HSE06 on r2SCAN geometries run on a-In2O3, O atom (bonded to 3 In at 2.08 to 2.22 Å), defect-free, melt-quenched sample 3 (remark: such values missed their lab check; a learned potential made the glass) finished: ¹⁷O quadrupolar coupling constant C_Q = 5.66 MHz